Calculated properties

We ran r²SCAN on tetragonal WGeSi (I4mm, tetragonal) and found that its density of states within about 0.4 eV of the Fermi level is 0.152 states/eV per atom.

We ran PBE+D3(BJ) on Se substituting for Te in WVS2Te2 (P-6m2) (1 in 8) and found that its density of states within about 0.4 eV of the Fermi level is 0.408 states/eV per atom, its spin polarisation near the Fermi level is -22.66 %, its net spin moment of the cell is 3.567 μB and its largest spin moment on one atom is 0.723 μB.

We ran PBE+D3(BJ) on the Se_Bi defect (next to 3 Ga and 1 In) in rhombohedral Bi2GaIn (R3m, rhombohedral) (12.5% Se) and found that its density of states within about 0.4 eV of the Fermi level is 0.195 states/eV per atom.

We ran r²SCAN on the Nb_Ta defect in orthorhombic Al4TaTi (Amm2, orthorhombic) (1 in 6) and found that its density of states within about 0.4 eV of the Fermi level is 0.402 states/eV per atom.

When the Co_Ni (q = 0) defect in orthorhombic NiCo2Si6 (Immm, orthorhombic) (36-atom cell) is calculated with r²SCAN, the density of states within about 0.4 eV of the Fermi level is 0.250 states/eV per atom.

When hexagonal Ta3CoS6 (P6_322, hexagonal) is calculated with GGA-PBE, the density of states within about 0.4 eV of the Fermi level is 0.470 states/eV per atom.

We ran GGA-PBEsol on trigonal Zn5Ni5Cd2 (P-3m1, trigonal) and found that its density of states within about 0.4 eV of the Fermi level is 0.642 states/eV per atom.

When an atomically thin sheet of FeSe is calculated with GGA-PBE (remark: doubtful), the density of states within about 0.4 eV of the Fermi level is 0.752 states/eV per atom.

We ran optB88-vdW on hexagonal TiHfN2 (P-6m2, hexagonal) and found that its density of states within about 0.4 eV of the Fermi level is 0.284 states/eV per atom.

When the V_Ru (q = 0) defect in rhombohedral NiRu (R-3m, rhombohedral) (32-atom cell) is calculated with vdW-DF-cx, the density of states within about 0.4 eV of the Fermi level is 1.516 states/eV per atom.

When O substituting for N (site 3 of 3) in Hf4ZrN5 (Immm) (10% O) is calculated with GGA-PBE, the density of states within about 0.4 eV of the Fermi level is 0.320 states/eV per atom.

We ran GFN1-xTB (tight binding) on the Bi_Nb defect in a sheet of NbSSe (25% Bi) and found that its density of states within about 0.4 eV of the Fermi level is 0.763 states/eV per atom.

When the Y_La defect in cubic In3La (Pm-3m, cubic) (1 in 8) is calculated with GGA-PBE, the density of states within about 0.4 eV of the Fermi level is 0.453 states/eV per atom.

We ran r²SCAN on the O_i (q = 0) defect in cubic Si4Ge3C (P-43m, cubic) (32-atom cell) and found that its density of states within about 0.4 eV of the Fermi level is 0.037 states/eV per atom.

When the As_Ge defect in monoclinic Al2Y2GeSi (C2/m, monoclinic) (25% As) is calculated with rev-vdW-DF2, the density of states within about 0.4 eV of the Fermi level is 0.303 states/eV per atom.

We ran GGA-PBE on the Ga_Rh defect in B2 AlRh (Pm-3m, cubic) (1 in 16) and found that its density of states within about 0.4 eV of the Fermi level is 0.374 states/eV per atom.

When the N_O defect (next to 1 Nb and 2 W) in orthorhombic NbWO4 (Cmmm, orthorhombic) (25% N) is calculated with r²SCAN, the density of states within about 0.4 eV of the Fermi level is 0.510 states/eV per atom.

When the Bi_Sn defect in monoclinic PtSnTe4 (P2/m, monoclinic) (1 in 4) is calculated with r²SCAN, the density of states within about 0.4 eV of the Fermi level is 0.386 states/eV per atom.

When TaW2CN2 (Cm) is calculated with r²SCAN, the density of states within about 0.4 eV of the Fermi level is 0.270 states/eV per atom.

When Ba2MgInGe2 (Pmm2) is calculated with GGA-PBE, the density of states within about 0.4 eV of the Fermi level is 0.452 states/eV per atom.

When the B_C defect in tetragonal LaC2 (1 in 16) is calculated with GGA-PBEsol, the density of states within about 0.4 eV of the Fermi level is 0.310 states/eV per atom.

We ran GGA-PBE on Co substituting for Ni in C15 HfNi2 (Fd-3m) (1 in 16) and found that its density of states within about 0.4 eV of the Fermi level is 0.778 states/eV per atom.

When the Mg_Cd defect in cubic PbCdLi2 (Fm-3m, cubic) (1 in 8) is calculated with GGA-PBE (remark: doubtful), the density of states within about 0.4 eV of the Fermi level is 0.274 states/eV per atom.

We ran GGA-PBEsol on delta-Al3Ni2 (P-3m1, trigonal) and found that its density of states within about 0.4 eV of the Fermi level is 0.292 states/eV per atom.